Calculated properties

ωB97M-V//ωB97X-D3(BJ) predicts that gaseous NiFCl⁺ (cation of: chlorofluoronickel) (remark: a ground state's spin is unsure) has a ground state multiplicity M of 4.

ωB97M-V//PBE0-D3(BJ) gives gaseous Hf(OH) (remark: spin-orbit coupling is treated only roughly) an electronic ground-state spin multiplicity of 2.

ωB97M-V//ωB97X-D3(BJ) gives gaseous RhF2(NH2) (name: amidodifluororhodium) (remark: a ground state's spin is unsure) a ground state multiplicity M of 3.

ωB97M-V//ωB97X-D3(BJ) gives gaseous WO(OMe)2 (name: dimethoxooxotungsten) a ground state multiplicity M of 1.